DFT-r2SCAN predicts that a N interstitial adjacent to Sn at a substitutional site (N_{i}–Sn_{Si}) in diamond cubic Si (No. 227) (N↑ − N↓ equivalent to 0 μB at q = +1 and 1 μB at q = 0) (remark: such energies were too low in their lab check) has a vertical emission energy if radiative (electron capture at charge +1) of 0.32 eV, a vertical photoionization energy (electron release from charge 0) of 0.50 eV, a vertical emission energy if radiative (hole capture at charge 0) of 0.27 eV and a vertical photoionization energy (hole release from charge +1) of 0.45 eV.
PBEsol on HSE06 geometries gives a Ga vacancy adjacent to a S-for-N substitution (VGa–SN) in hexagonal GaN (charge -1, spin 1/2, about C1 symmetry, nucleus: Ga with 4 N at 1.92 to 1.95 Å, 1.94 Å from the atom with the most spin) (remark: the isotropic part lacks core polarization) an isotropic ⁶⁹Ga hyperfine coupling a of -73.2 MHz and an axial ⁶⁹Ga hyperfine coupling b (A∥ = a + 2b) of 3.11 MHz.
DFT-r2SCAN gives a Zn atom (bonded to 4 O; 2.71 Å from the defect) at interstitial H (charge -1; as H on metal; nearest metals Zn at 1.6 Å, Ga at 2.6 Å, Zn at 2.7 Å, Zn at 3.0 Å and Ga at 3.0 Å) in gallium zinc oxide (amorphous, 1 Ga per 5 Zn) (remark: such values missed their lab check; a learned potential made the glass; usually not the lowest form at this charge; includes a lasting rearrangement of the glass) a quadrupole coupling C_Q of ⁶⁷Zn of 19.5 MHz and a field-gradient asymmetry η of 0.87.
binary-encounter-Bethe (BEB) theory on G0W0 levels//ωB97X-D3(BJ) predicts that gaseous Ir(MeCp)(C2H4)2 (name: bis(ethylene)(methylcyclopentadienyl)iridium) (remark: not checked against measurements) has an electron-impact ionization rate coefficient (Maxwellian electrons, kT = 2 eV) of 2.1e-15 m³/s, an electron-impact ionization rate coefficient (Maxwellian electrons, kT = 3 eV) of 1.2e-14 m³/s, an electron-impact ionization rate coefficient (Maxwellian electrons, kT = 5 eV) of 6.3e-14 m³/s and an electron-impact ionization rate coefficient (Maxwellian electrons, kT = 10 eV) of 2.8e-13 m³/s.
harmonic transition-state theory on optB88-vdW//rev-vdW-DF2 predicts that TiI2(ads) → TiI(ads) + I(ads) on Ti5Si3(0001) with mixed Si/Ti termination (remark: the same calculation in rev-vdW-DF2 missed its lab check on barriers; the program warned about an electronic state) has a log10 of the backward rate constant in s⁻¹ (300 °C, per site at unit coverages) of 7.7.
DFT-r2SCAN predicts that Si3Ge (P-4m2) with Ga on 0.694% of the Si sites (2.5×10²⁰ cm⁻³) (ordered alloy, periodic array of neutral dopants, site beside 2 Si and 2 Ge, at the undoped r2SCAN lattice, site symmetry mm2) (remark: not checked against measurements; another form is close in energy, and other methods may prefer it) has a lattice strain along c if the cell were freed of 0.061 %, a lattice strain perpendicular to c if the cell were freed of 0.004 %, a linear lattice strain per dopant density of 0.92 Å³ and a theoretical change in the band gap from the dopants' lattice strain alone of -0.001 eV.
rev-vdW-DF2 predicts that (CH3)3CN-precovered Mo(110) (2.9 (CH3)3CN per nm²) with adsorbed CH2CH2I (slab cell with a surface area of 1.75 nm²) (remark: this method missed its lab check on clean surfaces; an adsorbed state may be short-lived) has a formation energy (against CH4(g), HI(g) and H2(g)) of 0.81 eV.
DFT-r2SCAN gives an In atom (bonded to 5 O; 3.91 Å from the defect) at interstitial H (charge +1; as a hydroxyl; nearest metals In at 2.6 Å, In at 2.8 Å, In at 2.9 Å, In at 2.9 Å and In at 3.1 Å) in indium zinc oxide (amorphous, 5 In per 1 Zn) (remark: such values missed their lab check, which had only other elements; a learned potential made the glass) a quadrupole coupling C_Q of ¹¹⁵In of 238 MHz and a field-gradient asymmetry η of 0.84.
r2SCAN+rVV10 on r2SCAN geometries predicts that Mn interstitial in a-Si3N4 (energetically preferred site of each cell, arithmetic mean over cells) (remark: not checked against measurements; a learned potential made the glass; the guest binds to a flaw of the glass in some cells; charge or spin leaves the guest in some cells; inside a band) has a transition level above valence band (+3/+2) of -0.34 eV.
r2SCAN on HSE06 geometries predicts that an Y-for-Hf substitution adjacent to a F-for-O substitution (YHf–FO) in ordered Hf0.5Zr0.5O2 (No. 7) (polar orthorhombic phase, Hf and Zr in alternate (001) planes, charge -1, spin 1/2, on the O site with 1 Hf and 2 Zr at a mean 2.11 Å, about C1 symmetry, nucleus: Y with 7 O at 2.15 to 3.00 Å and 1 F at 2.32 Å, part of the defect, 3.9 Å from the atom with the most spin) (remark: hardly checked against measurements for such a metal; this charge is never the stable one; the isotropic part lacks core polarization) has an isotropic ⁸⁹Y hyperfine coupling a of 0.10 MHz and an axial ⁸⁹Y hyperfine coupling b (A∥ = a + 2b) of -0.07 MHz.
DFT-r2SCAN gives Mg occupying Al sites at the (211) twin boundary of θ-CuAl2 (lowest-energy site, one solute atom per 0.74 nm²) a shortest Mg-Cu distance from the solute of 2.58 Å, a shortest Mg-Al distance from the solute of 2.74 Å, a Bader charge of the Mg solute of 1.60 e and a Voronoi volume of the Mg solute of 16.0 Å³.
DFT-HSE06 predicts that a Se vacancy adjacent to an O-for-Se substitution (VSe–OSe) in 2H-WSe2 (2H polytype, at the measured lattice, charge -1, Cs but nearly C3v symmetry, local vibrational mode: the highest of 3) has a harmonic wavenumber of 573 cm-1.
r2SCAN on HSE06 geometries predicts that a N-for-O substitution adjacent to a N-for-O substitution (NO–NO) in rocksalt MgO (charge +2, spin 1, about D2h symmetry, nucleus: N with 1 N at 1.30 Å and 4 Mg at 2.03 to 2.32 Å, part of the defect and with the most spin, mean of 2 alike) (remark: in a test radical the isotropic part was over 25% off the all-electron value) has an isotropic ¹⁴N hyperfine coupling a of 19.9 MHz and an axial ¹⁴N hyperfine coupling b (A∥ = a + 2b) of -11.6 MHz.
transition-state theory on rev-vdW-DF2//r2SCAN+rVV10 predicts that the reaction N-AlCl2* + NH3 + NH3 → N-AlCl(NH2)* + NH3·HCl (co-reactant's ligand exchange; following N-H* + AlCl3 → N-AlCl2* + HCl; the grafted Al is bonded to one N and two NH2 of the surface) on NH2/H-terminated AlN(10-10) (one NH2 per surface Al, one H per surface N) (A_cell = 0.93 nm²) (remark: r2SCAN+rVV10 missed its lab check on barriers; the products lie above the transition state) has a log10 of the rate constant of crossing the barrier in s⁻¹ (from the adsorbed state, 100 °C) of 2.2, a log10 of the rate constant of crossing the barrier in s⁻¹ (from the adsorbed state, 200 °C) of 4.6, a log10 of the rate constant of crossing the barrier in s⁻¹ (from the adsorbed state, 300 °C) of 6.1 and a log10 of the rate constant of crossing the barrier in s⁻¹ (from the adsorbed state, 400 °C) of 7.2.
RPBE//rev-vdW-DF2 gives CO2 adsorbate on tetragonal WSi2(112) (Si termination) precovered with CO at 9.6 nm⁻² (slab cell with a surface area of 1.24 nm²) (remark: the same calculation in rev-vdW-DF2 missed its lab check on clean surfaces; the surface itself rearranges; the layer rearranges into a lower form than its reference; an adsorbed state may be short-lived; the layer has a lower arrangement that the search missed; the search may have missed a lower arrangement of the layer; may include a further rebuilding of the surface; the layer is metastable; it binds differently on the clean surface) a change in adsorption energy from the clean surface (positive if weaker) of 1.43 eV.
r2SCAN+rVV10 gives Mn-doped wurtzite ZnO with Mn on 33.3% of cation sites (0 GPa, one Zn32Mn16O48 quasirandom supercell, lowest of the unconstrained ferroelectric switching paths found, 48 formula units) (remark: an electronic state is unsure; a structure has almost no gap, so the k-mesh may be too coarse) a theoretical band gap (at the transition state) of 0.00 eV.
PBE0-D3(BJ) on r2SCAN+rVV10 geometries predicts that the reaction Si-O + H2 → Si-H + H-O of one molecule with one Si-O bond in normal-density amorphous SiO2 generated by bond switching (attack at the Si of one SiO4 unit, 1.61 Å bond taken as typical, leaving O shared by 2 Si with a bridging angle of 146°) (remark: the glass is a bond-switching model) has a theoretical gap of the cell at Γ (before the molecule comes) of 8.31 eV, a theoretical gap of the cell at Γ (with the molecule beside it, before it reacts) of 8.36 eV, a theoretical gap of the cell at Γ (at the transition state) of 7.20 eV and a theoretical gap of the cell at Γ (in the product) of 7.96 eV.
HSE06-D3(BJ)//r2SCAN+rVV10 predicts that the reaction O-Hf(C5H5)(NMe2)2* + H2O → O-Hf(C5H5)(NMe2)(OH)* + HNMe2 (co-reactant's ligand exchange; following O-H* + HfCp(NMe2)3 → O-Hf(C5H5)(NMe2)2* + HNMe2; the grafted Hf is bonded to two O and one OH of the surface) on hydroxylated monoclinic HfO2(001), with 7.6 bridging OH per nm² (1.06 nm² cell) (remark: r2SCAN+rVV10 missed its lab check on barriers; a higher saddle may lie on the way; the barrier may be largely the molecule's release from another site; the path ends above the lowest product, and the step's own rise may be far lower) has an overall barrier (largest rise from any state to a later one, desorption included) of 0.86 eV.
r2SCAN-D4/SMD//B3LYP-D4 predicts that H3PO4-induced splitting of ZrF3-OZr(OH)3 (ZrO2 model cluster) at its Zr–O bond under aqueous conditions (3 additional explicit waters, etchant concentration 1 mol/L, via initial coordination of the entering group to the metal) (remark: this method missed its lab check; the metal has fewer neighbors than in many solids, so may react far more easily than its film; the metal may hold too few waters; ωB97M-V's barriers on metals are below measured ones; forms with a further bridge, which can be much lower, were left out) has a Gibbs energy barrier at 25 °C (largest rise from the reactants or any minimum reached first) of 44.9 kJ/mol and a log10 of the Eyring rate per bond in s⁻¹ (25 °C, 1 mol/L of etchant) of 4.9.
HSE06 (partly with r2SCAN force constants) + T-matrix and Boltzmann transport gives a Mn-for-Si substitution (MnSi) in 4H-SiC (4H polytype, quasi-cubic Si site, q = -1, spin moment 4 μB, defect density 1e20 cm⁻³, without phonon-carrier scattering, isotropic average) (remark: the same calculation in r2SCAN missed its lab check on dopants that give free carriers; the defect's scattering is probably a little low; leaves out scattering by the defect's spin or reorientation; rough, as its electronic state depends on the k-points) a lattice thermal conductivity at 300 K (free paths limited by boundaries to 20 nm) of 24.1 W/(m K), a lattice thermal conductivity at 300 K (free paths limited by boundaries to 100 nm) of 48.0 W/(m K) and a lattice thermal conductivity at 300 K (free paths limited by boundaries to 1000 nm) of 81.6 W/(m K).
DFT-r2SCAN predicts that an O atom (bonded to 4 In; 3.17 Å from the defect) at interstitial H (charge +1; as a hydroxyl; nearest metals Zn at 2.5 Å, In at 2.6 Å, In at 2.6 Å, In at 3.3 Å and Zn at 3.4 Å) in amorphous multicomponent oxide with In, Ga and Zn cations in a mole ratio of 4:1:1 (remark: not checked against measurements; a learned potential made the glass; without the cell's charged background, about 0.2 eV higher per unit of positive charge; with the core hole its sign may differ) has an initial-state O 1s binding-energy shift (relative to its element's mean in the defect-free film) of 0.12 eV and an initial-state O 1s binding-energy shift (relative to the same atom without the defect) of -0.04 eV.
DFT-r2SCAN predicts that a Te vacancy (VTe) in ZnTe (No. 216) (N↑ − N↓ equivalent to 1 μB at q = +1 and 0 μB at q = 0) (remark: one charge is never the lowest (negative U); one vibration describes it poorly; such barriers missed their lab check, and real ones can be far lower) has a classical capture barrier from the configuration-coordinate curves (electron capture at charge +1) of 0.07 eV.
LAK on r2SCAN geometries gives an In atom (bonded to 5 O and 1 H; to 6 O without the defect; 1.99 Å from the defect) at an O vacancy holding one H (charge +1; as H on metal; the missing O was bonded to 4 In; nearest metals In at 1.9 Å, In at 2.1 Å, In at 2.4 Å, In at 2.6 Å and In at 3.3 Å) in indium zinc oxide (amorphous, 2 In per 1 Zn) (remark: such values missed their lab check, which had only other elements; a learned potential made the glass) a quadrupole coupling C_Q of ¹¹⁵In of -171 MHz.
DD-PBE0 on r2SCAN geometries predicts that Sn interstitial in a-LaAlO3 (defect charge +1, EF at mid-gap, mean over cells (lowest-energy site in each)) (remark: not checked against measurements; a learned potential made the glass) has a solution energy (against a free Sn atom) of -1.56 eV.
r2SCAN ΔSCF on r2SCAN+rVV10 geometries predicts that a C atom (in C2H6Al; bonded to 3 H and Al; one of 2 alike) of the adsorbed product of the step AlHMe2 → AlMe2* + H* on clean (111) surface of copper (coverage 1.14 × 10¹⁴ cm⁻²) (remark: not checked against measurements; the product may have lower forms) has a core-level C 1s binding-energy shift (relative to C bonded to 3 H and Al in gaseous AlHMe2, after adding the adsorbate-free surface's work function) of -1.80 eV, an initial-state part of the C 1s shift (relative to C bonded to 3 H and Al in gaseous AlHMe2, after adding the adsorbate-free surface's work function) of 0.42 eV and a final-state (screening) part of the C 1s shift (relative to C bonded to 3 H and Al in gaseous AlHMe2, after adding the adsorbate-free surface's work function) of -2.22 eV.
DFT-r2SCAN predicts that a Zn atom (bonded to 5 O; to 4 O without the defect; 2.63 Å from the defect) at interstitial H (charge +1; as a hydroxyl; nearest metals Ga at 2.4 Å, Ga at 2.4 Å, Zn at 2.6 Å, Zn at 2.7 Å and In at 2.8 Å) in amorphous multicomponent oxide with In, Ga and Zn cations in a mole ratio of 1:2:1 (remark: not checked against measurements; a learned potential made the glass; without the cell's charged background, about 0.2 eV higher per unit of positive charge; with the core hole its sign may differ) has an initial-state Zn 1s binding-energy shift (relative to its element's mean in the defect-free film) of 0.02 eV and an initial-state Zn 1s binding-energy shift (relative to the same atom without the defect) of 0.06 eV.
ωB97X-D3(BJ) predicts that the reaction SiH2I2(g) + Si2Cl6(g) → SiH2ISiCl3(g) + SiCl3I(g) has a reaction entropy at 298 K and 1 bar of 13.6 J/(mol K) and a zero-point contribution to the reaction enthalpy of -0.8 kJ/mol.
a mean-field microkinetic model on optB88-vdW//rev-vdW-DF2 (worse than guessing on published processes) predicts that thermal ALD of MoSi2 on Mo/Si-terminated tetragonal MoSi2(110) from Mo(N(CH3)2)4, then SiH4 (doses: 10 Pa for 2 s then 100 Pa for 10 s, with 5 s purges) (remark: this model missed its lab check; growth from the precursor alone may be false; the model has no sink for the precursor's carbon, so any that stays limits growth; saturation is unsure, as dense layers rebuild the surface; unlimited, CVD-like growth from an endless supply of gas, with solid C favoured; the precursor alone deposits more if its residues can form a compound; not yet steady) has a net Mo growth per cycle (300 °C) of 0.67 atoms/nm² and a net Si growth per cycle (300 °C) of 1.3 atoms/nm².
DFT-PBEsol predicts that one adsorbed tungsten atom at a step with a triangular microfacet (B type) on the (0001) surface of zirconium (remark: the same calculation in r2SCAN+rVV10 missed its lab check on barriers; the adatom is metastable, as it's lower once it enters or rearranges the surface; it may sink or react before it hops) has a hopping barrier on the upper terrace of 0.269 eV, a hopping barrier along the step's foot of 0.247 eV, a barrier for descending the step by a hop, from its upper edge of 2.247 eV, a Ehrlich-Schwoebel barrier by a hop (descent saddle less terrace saddle) of 0.449 eV, a barrier for descending the step by exchange, from its upper edge of 0.090 eV and a Ehrlich-Schwoebel barrier by exchange (descent saddle less terrace saddle) of -1.708 eV.
rev-vdW-DF2 gives the band of the antisymmetric C-H stretch of CH2 bonded to two C (mixed with the symmetric C-H stretch of CH3 bonded to C; one mode per cell) at the reacting site after the step O-H* + Ru(EtCp)2 → O-Ru(EtCp)* + EtCpH on hydroxyl-covered (0001) face of alpha-Al2O3 with 15.3 bridged OH groups/nm² (1.4 nm² per periodic cell) (remark: not checked against measurements; the product may have lower forms) an infrared intensity (per cell, field normal to the surface) of 19 km/mol.
r2SCAN+rVV10 in VASP predicts that Re_4/ML-MoS2 (ML = monolayer) (lowest-energy isomer identified, without surface reaction) (remark: this method missed its lab check; rests on an intact structure that is metastable against reacting with the surface) has a binding energy per atom against free atoms (positive if bound) of 4.22 eV.
HSE06 ΔSCF on r2SCAN geometries predicts that an O atom (neighbours Zn at 1.93 Å (which has 4 O), Zn at 1.98 Å (4 O), Zn at 2.00 Å (4 O), In at 2.35 Å (5 O); 3.05 Å from the defect) at an O vacancy holding one H (charge +1; as H on metal; the missing O was bonded to 3 In and 1 Zn; nearest metals Zn at 1.9 Å, In at 2.1 Å, In at 2.2 Å, In at 2.8 Å and Zn at 3.0 Å) in amorphous multicomponent oxide with In, Ga and Zn cations in a mole ratio of 5:1:3 (remark: not checked against measurements; a learned potential made the glass; without the cell's charged background, about 0.2 eV higher per unit of positive charge) has a core-level O 1s binding-energy shift (relative to its element's mean in the defect-free film) of -0.37 eV.